- trigonal BaAg2S2 (P-3m1): r2SCAN silver phonon band centre 61 1/cm, barium phonon band centre 93 1/cm, sulfur phonon band centre 202 1/cm
- cubic Ti3VN4 (Pm-3m): r2SCAN titanium phonon band centre 251 1/cm, vanadium phonon band centre 243 1/cm, nitrogen phonon band centre 539 1/cm
- monoclinic Ca6SeS5 (C2/m): r2SCAN calcium phonon band centre 184 1/cm, selenium phonon band centre 139 1/cm, sulfur phonon band centre 212 1/cm
- rhombohedral Cu2MgCr4S8 (R-3m): r2SCAN copper phonon band centre 119 1/cm, magnesium phonon band centre 237 1/cm, chromium phonon band centre 232 1/cm, sulfur phonon band centre 271 1/cm
- orthorhombic ordered K0.75Li0.25Si (Pnma): r2SCAN potassium phonon band centre 96 1/cm, lithium phonon band centre 296 1/cm, silicon phonon band centre 241 1/cm
- hexagonal YNb3S6 (P63/mcm): r2SCAN yttrium phonon band centre 143 1/cm, niobium phonon band centre 224 1/cm, sulfur phonon band centre 297 1/cm
- La6Mg23P (Fm-3m): r2SCAN lanthanum phonon band centre 85 1/cm, magnesium phonon band centre 186 1/cm, phosphorus phonon band centre 225 1/cm
- monoclinic Ba2SnSe2S2 (P21/m): r2SCAN+rVV10 barium phonon band centre 79 1/cm, tin phonon band centre 154 1/cm, selenium phonon band centre 110 1/cm, sulfur phonon band centre 221 1/cm
- rhombohedral Ag6AlF12 (R-3): r2SCAN mean vibrational frequency 211 1/cm, θD (from mean phonon frequency) 404 K, maximum phonon gap 134 1/cm, zero-point vibrational energy (ZPVE) 39.2 meV/atom, specific heat capacity at constant volume cV (T = 298 K) 0.470 J g⁻¹ K⁻¹
- rhombohedral RbEuO2 (R-3m): r2SCAN rubidium phonon band centre 92 1/cm, europium phonon band centre 135 1/cm, oxygen phonon band centre 307 1/cm
- orthorhombic LaCrOS2 (Pnma): r2SCAN lanthanum phonon band centre 126 1/cm, chromium phonon band centre 243 1/cm, oxygen phonon band centre 409 1/cm, sulfur phonon band centre 243 1/cm
- monoclinic SrZnB2O5 (C2): r2SCAN strontium phonon band centre 127 1/cm, zinc phonon band centre 184 1/cm, boron phonon band centre 904 1/cm, oxygen phonon band centre 502 1/cm
- Rb2Cd(CO3)2 (R-3m): r2SCAN rubidium phonon band centre 97 1/cm, cadmium phonon band centre 121 1/cm, carbon phonon band centre 981 1/cm, oxygen phonon band centre 470 1/cm
- rhombohedral In2Se3 (R-3c): r2SCAN+rVV10 mean vibrational frequency 127 1/cm, θD (from mean phonon frequency) 244 K, maximum phonon gap 0 1/cm, zero-point vibrational energy (ZPVE) 23.7 meV/atom, specific heat capacity at constant volume cV (T = 298 K) 0.258 J g⁻¹ K⁻¹
- CrB-type NbB (Cmcm): r2SCAN niobium phonon band centre 236 1/cm, boron phonon band centre 557 1/cm
- Cs2RuO4 (Pnma): r2SCAN cesium phonon band centre 59 1/cm, ruthenium phonon band centre 220 1/cm, oxygen phonon band centre 353 1/cm